crystal; space group; case; functional; remark; result
HCOOH adsorbed on Ni(111); -; -; optB88-vdW//rev-vdW-DF2; the same calculation in rev-vdW-DF2 missed its lab check on binding energies; "harmonic free energy of adsorption at 10 Pa (200 °C) 0.48 eV; harmonic free energy of adsorption at 10 Pa (300 °C) 0.72 eV; harmonic free energy of adsorption at 10 Pa (400 °C) 0.96 eV"
SrSnO3 in its perovskite form; -; coherently strained (111) film, biaxial ε_∥ = -2%, P21/c symmetry; LDA; not checked against measurements; "strain energy relative to the stress-free cell 47.4 meV per formula unit; mean in-plane stress (positive if tensile) -6.3 GPa"
dipolar dissociation (DD) channel e⁻ + WOF4(AsH3) → O⁻ + [WF4(AsH3)]⁺ + e⁻ (gas phase); -; -; ωB97M-V//ωB97X-D3(BJ); not checked against measurements; thermochemical threshold energy at 0 K 13.23 eV
aqueous-phase conversion of [RuF5(H2O)]²⁻ to [RuF6]³⁻ by uptake of F⁻ and loss of H2O; -; -; ωB97M-V/SMD//B3LYP-D4 with no outer waters; "this method missed its lab check; the method's mean absolute error on like measurements is 8.1 log units"; "log10 of the binding constant at 25 °C 5.0; standard Gibbs energy of reaction at 25 °C -28.3 kJ/mol"
hydroxylated m-ZrO2(-111) slab with 4.5 bridge-bonded OH per nm² of surface; -; "Zr atom (in C7H12NOZr; bonded to O, N and 5 C, and to 2 O of the surface) of the adsorbed product of the step O-Zr(C5H5)(NMe2)2* + H2O → O-Zr(C5H5)(NMe2)(OH)* + HNMe2 (earlier: ZrCp(NMe2)3 binds at O-H and loses NMe2 as HNMe2), θ = 0.75 nm⁻²"; HSE06 ΔSCF on r2SCAN+rVV10 geometries; "its lab check passed, but had no case like this; its calibration, in a metal, may not carry over; the product may have lower forms; less sure for a transition metal in a compound"; core-level Zr 3d5/2 binding energy (from the vacuum level of the adsorbate-free surface, calibrated to one measured line) 185.81 eV
bare Ru(0001) versus amorphous Si3N4 with 4.3 NH2 and 4.3 NH per nm²; -; "initial uptake of bis(ethylcyclopentadienyl)ruthenium after the inhibitor 1,3-dimethylimidazol-2-ylidene (100 Pa; a layer with a one-molecule gap in each cell wherever it stays), precursor at 10 Pa"; transition-state theory on optB88-vdW//r2SCAN+rVV10 (no better than guessing on published processes); "r2SCAN+rVV10 missed its lab check on sticking probabilities; first steps on ideal surfaces, not a film's selectivity; one patch of a glass that a learned potential made; the slab has a lower form; this approach missed its lab check on selectivity; uptake on Ru(0001) is rough; uptake on Si3N4 is rough"; "log10 of the uptake rate on Ru(0001) over that on Si3N4 (150 °C) 15.9; log10 of the uptake rate on Ru(0001) over that on Si3N4 (250 °C) 12.8; log10 of the uptake rate on Ru(0001) over that on Si3N4 (350 °C) 10.8"
Al3Ru2; I4/mmm; off-stoichiometric, +0.2 at.% Al; PBEsol + dilute-defect thermodynamics; "the same calculation in r2SCAN missed its lab check on diffusion in compounds; a lower path may exist; uses lower magnetic states in which it wasn't relaxed"; "effective activation energy at 300 °C of diffusion by the Al vacancy, formation plus migration (along c) 4.97 eV; effective activation energy at 300 °C of diffusion by the Ru vacancy, formation plus migration (along c) 7.45 eV; effective activation energy at 300 °C of diffusion by the Ru antisite-vacancy pair, formation plus migration (along c) 8.65 eV; effective activation energy at 300 °C of diffusion by the divacancy, formation plus migration (along c) 5.56 eV; effective activation energy at 300 °C of diffusion by the Al interstitial, formation plus migration (along c) 6.25 eV; effective activation energy at 300 °C of diffusion by the Ru interstitial, formation plus migration (along c) 7.57 eV"
non-crystalline In–Ga–Zn oxide with [In]:[Ga]:[Zn] = 2:1:1; -; "O atom (neighbours Ga at 1.82 Å (which has 4 O), Zn at 1.94 Å (3 O), Zn at 1.95 Å (5 O); 2.73 Å from the defect) at interstitial H (charge -1; as H on metal; nearest metals Zn at 1.6 Å, Ga at 1.8 Å, In at 3.0 Å, In at 3.2 Å and Zn at 3.3 Å)"; LAK ΔSCF on r2SCAN geometries; "not checked against measurements; a learned potential made the glass; usually not the lowest form at this charge; without the cell's charged background, about 0.2 eV higher per unit of positive charge"; core-level O 1s binding-energy shift (relative to its element's mean in the defect-free film) -0.57 eV
gas-phase dissociative electron attachment e⁻ + CuCp(CNMe) → Cu(CNMe)⁻ (as loosely held pieces) + Cp; -; CNMe: methyl isocyanide; r2SCAN-D4//ωB97X-D3(BJ); not checked against measurements; thermochemical threshold energy at 0 K 3.20 eV
adsorbed NO on a dried amorphous SiO2 surface having strained, exposed Si atoms and 1.4 free OH groups per nm²; -; associative (non-dissociative) adsorption at 0.69 nm⁻²; r2SCAN+rVV10; "one small patch, and a learned potential made the glass; the surface is metastable, as it has a lower form"; "deformation energy of the surface 0.01 eV; deformation energy of the adsorbate 0.00 eV; interaction energy of the deformed adsorbate and surface -0.27 eV; nonlocal dispersion term of the adsorption energy -0.13 eV; zero-point energy change on adsorption 0.03 eV; highest harmonic wavenumber of the adsorbate 1956 cm-1"
the gas-phase dissociation SiHClBr → SiHBr + Cl; -; -; r2SCAN-D4//ωB97X-D3(BJ); not checked against measurements; bond dissociation energy at 0 K 3.65 eV
the aqueous cleavage of the Si-N bond of Si(NH2)3-NHSi(NH2)3 (a cluster model of silicon nitride) by F⁻; -; 3 further explicit waters, etchant at 1 mol/L, associative path; ωB97M-V/C-PCM//B3LYP-D4; this method missed its lab check; Gibbs energy of the product complex relative to the separated reactants (25 °C) 54.7 kJ/mol
fluorinated (111) surface of cubic bixbyite In2O3, 3.4 F atoms/nm²; -; reaction In* + F* + HI(g) → InI* + HF(g) at a top In atom (originally bonded to 3 O and 3 F), surface area of 1.78 nm² per cell; r2SCAN+rVV10; not checked against measurements; reaction energy of the ligand's uptake -0.63 eV
WSi2; I4/mmm; freestanding NW (wire axis ∥ [110], D = 0.58 nm), modeled as a periodic W3Si6 cell of 9 atoms; PBEsol on rescaled r2SCAN geometries; "this method missed its lab check on elements' work functions; partly reconstructed from the ideal cut"; work function 4.77 eV
tetragonal (P42/nmc) Hf0.5Zr0.5O2 co-doped with 12.5 at.% Lu and 12.5 at.% Nb (cation basis); -; fully relaxed Hf12Zr12Lu4Nb4O64 supercell, one special quasi-random structure; HSE06; not checked against measurements; "shortest edge of the pseudocubic cell 5.085 Å; middle edge of the pseudocubic cell 5.100 Å; longest edge of the pseudocubic cell 5.190 Å"
clean Ir(111); -; "surface Ir atom (bonded to 9 Ir, and to C of the adsorbate; 0.1 Å above the adsorbate-free surface's top heavy atom; one of 2 alike) beside reacted GaMe3 (split into CH3Ga (on Ir) and 2 × CH3 (on Ir)), θ = 0.98 nm⁻²"; RPBE ΔSCF on r2SCAN+rVV10 geometries; "its lab check passed, but had no case like this; other products may be lower"; "core-level Ir 4f7/2 binding energy (from the Fermi level, calibrated to one measured line) 60.50 eV; core-level Ir 4f7/2 binding-energy shift (relative to the substrate's own line) -0.31 eV"
Si(100)-(2×1), with one H on each dimer atom; -; reaction Si-H* + CoCp2 → Si-Co(C5H5)* + CpH (ligand exchange on a hydrogen-ended surface), 1.18 nm² cell; transition-state theory on rev-vdW-DF2//r2SCAN+rVV10; "not checked against measurements; a spin crossing wasn't calculated; the products lie above the transition state"; "log10 of the rate constant of crossing the barrier in s⁻¹ (from the adsorbed state, 100 °C) -5.5; log10 of the rate constant of crossing the barrier in s⁻¹ (from the adsorbed state, 200 °C) -1.5; log10 of the rate constant of crossing the barrier in s⁻¹ (from the adsorbed state, 300 °C) 1.0; log10 of the rate constant of crossing the barrier in s⁻¹ (from the adsorbed state, 400 °C) 2.8"
gaseous NbBr2; -; name: niobium dibromide; r2SCAN-D4//ωB97X-D3(BJ); the doublet is spin-contaminated, so the true gap may differ much; electronic energy of the doublet relative to the quartet 0.52 eV
amorphous InGaZnO4 (cooled at 270 K/ps); -; "In atom (with a share of the trapped electrons; neighbours O at 2.17, 2.24, 2.26, 2.26 and 2.49 Å; nearest metal In at 2.95 Å; 4.81 Å from the defect) at an O vacancy holding one H (charge -1; as H on metal; the missing O was bonded to 2 In and 1 Ga; nearest metals Ga at 1.6 Å, In at 2.1 Å, In at 2.7 Å, Ga at 3.5 Å and Ga at 3.6 Å)"; r2SCAN; "such values missed their lab check, which had only other elements; a learned potential made the glass; it may ionize in a larger cell; metals trap two of the electrons, and in HSE06 such forms are almost never as stable as charge +1"; "quadrupole coupling C_Q of ¹¹⁵In 99 MHz; field-gradient asymmetry η 0.45"
Ru(chd)(CO)3 adsorbed on Al-terminated RuAl(100) precovered with 14.9 Al per nm²; -; 1.61 nm² cell, chd: 1,3-cyclohexadiene; r2SCAN+rVV10//rev-vdW-DF2; "the same calculation in rev-vdW-DF2 missed its lab check on clean surfaces; the surface itself rearranges; the layer is metastable"; adsorption energy (negative if bound) -1.28 eV
polar o-Hf0.5Zr0.5O2 with 6.25% of the cations replaced by Y and 1.56% of the O sites left vacant as compensation; -; epitaxial constraint: polar phase (001), biaxial strain +1%, orientation of lowest energy for this phase, 1 SQS, Hf15Zr15Y2O63; LDA; not checked against measurements; energy relative to the polar Pca21 film -5.1 meV per formula unit
hydroxylated α-Al2O3(0001) termination with 15.3 μ-OH/nm²; -; "C atom (in C8H8O2Ru; bonded to H, 2 C and Ru; C-C 1.43 to 1.52 Å, C-Ru 2.25 Å; one of 2 alike) of the adsorbed product of the step Ru(chd)(CO)3 → Ru(chd)(CO)2* + CO (chd = 1,3-cyclohexadiene), θ = 0.73 nm⁻²"; r2SCAN ΔSCF on r2SCAN+rVV10 geometries; "its lab check passed, but had no case like this; the product may have lower forms"; core-level C 1s binding energy (from the vacuum level of the adsorbate-free surface, calibrated to one measured line) 288.51 eV
bare wurtzite ZnO(10-10); -; ordered monolayer of the thiol C18H38S (R-SH → RS* + H*, R = octadecyl, H* on a surface anion); rev-vdW-DF2; "not checked against measurements; a small difference, which magnifies errors"; "reaction energy per added molecule (on going from 2.98 to 3.98 per nm², negative if favourable) -3.2 eV; reaction energy per added molecule (on going from 3.98 to 4.47 per nm², negative if favourable) -2.2 eV"
a free-standing (-111) film of 5 cation layers cut from monoclinic (P21/c) Hf0.5Zr0.5O2; -; Hf and Zr in alternate planes, with 4 HF taken up on each face per 44 Å² cell; r2SCAN on r2SCAN+rVV10 geometries; not checked against measurements; "surface energy (mean of both faces, relative to the crystal and free HF at 0 K) -1.13 J/m2; energy relative to the bulk monoclinic (P21/c) phase and free HF at 0 K -308.9 meV per cation; energy change from the bare film (per HF taken up, negative if favorable) -1.593 eV"
C; Fd-3m; F on C's site, net spin 0 μB at charge +1 and 1 μB at charge 0; HSE06; such energies were too low in their lab check; "vertical emission energy if radiative (electron capture at charge +1) 3.80 eV; vertical photoionization energy (electron release from charge 0) 4.20 eV; vertical emission energy if radiative (hole capture at charge 0) 1.09 eV; vertical photoionization energy (hole release from charge +1) 1.50 eV"
Ta adatom on Mo(110); -; -; transition-state theory on r2SCAN+rVV10; this method missed its lab check on barriers; "rate per path of hopping in the easiest direction (25 °C) 1000 s⁻¹; rate per path of hopping in the easiest direction (100 °C) 70000 s⁻¹; rate per path of hopping in the easiest direction (250 °C) 8.6e+06 s⁻¹; rate per path of hopping in the easiest direction (400 °C) 1.2e+08 s⁻¹"
gas-phase reaction [InH2(NMe2)]2 → 2 InH2(NMe2); -; -; ωB97M-V//PBE0-D3(BJ); not checked against measurements; "dissociation enthalpy at 298 K 202.1 kJ/mol; Gibbs energy of reaction at 298 K and 1 bar 144 kJ/mol; Gibbs energy of reaction at 500 K and 1 bar 103 kJ/mol; Gibbs energy of reaction at 700 K and 1 bar 64 kJ/mol"
elementary step Mo(CO)6* + * → Mo(CO)5* + CO* on Si-terminated Mo3Si(110); -; -; rev-vdW-DF2; -; "Mo-C distance in the transition state (breaking bond) 2.46 Å; magnitude of the transition state's imaginary frequency (rigid slab) 169 cm-1; net Bader charge on the adsorbate in the transition state -0.79 e; zero-point correction to the forward barrier -0.08 eV"
InP; F-43m; (111)[1-10] shear loading, all other σ_ij = 0; r2SCAN; -; "strain normal to the plane (at 1.4% shear strain) 0.0 %; strain normal to the plane (at 3.5% shear strain) 0.0 %; strain normal to the plane (at 7% shear strain) 0.0 %; strain normal to the plane (at 10.5% shear strain) 0.0 %; strain normal to the plane (at 14% shear strain) 0.0 %; strain normal to the plane (at 17.5% shear strain) -0.1 %"
8-formula-unit SrTiO3 perovskite supercell with 1 Ba substituted for Sr; -; R3m symmetry, under stress-free conditions; r2SCAN+rVV10; not checked against measurements; "mean bond length of Sr 2.758 Å; shortest bond of Sr 2.689 Å; effective coordination number of Sr 11.9; largest displacement of Sr from its ideal site 0.06 Å; mean bond length of Ba 2.801 Å; shortest bond of Ba 2.773 Å"
amorphous oxide of In and Zn in the atomic ratio 1:5; -; "O atom (neighbours Zn at 2.00 Å (which has 4 O), Zn at 2.04 Å (4 O), Zn at 2.16 Å (4 O), In at 2.19 Å (5 O); 2.37 Å from the defect) at interstitial H (charge 0; as H on metal; nearest metals Zn at 1.6 Å, Zn at 1.8 Å, In at 2.7 Å, Zn at 2.9 Å and Zn at 2.9 Å)"; HSE06 on r2SCAN geometries; "a learned potential made the glass; the structure isn't a minimum in HSE06; this form is never the stable one in HSE06"; "isotropic ¹⁷O hyperfine coupling -43.9 MHz; principal ¹⁷O hyperfine value (smallest in size) -20.1 MHz; principal ¹⁷O hyperfine value (middle in size) -20.5 MHz; principal ¹⁷O hyperfine value (largest in size) -91.0 MHz"
the gas-phase reaction PH2(NEtMe) → PH2 + NEtMe; -; -; PBE0-D3(BJ); -; "P-N distance to the leaving ligand in the reactant 1.697 Å; total Wiberg-Mayer bond order to the leaving ligand 0.96; relaxed force constant of the bond that breaks 374 N/m; Bader charge on the leaving ligand in the reactant -0.68 e; electronic dissociation energy to unrelaxed fragments 292 kJ/mol"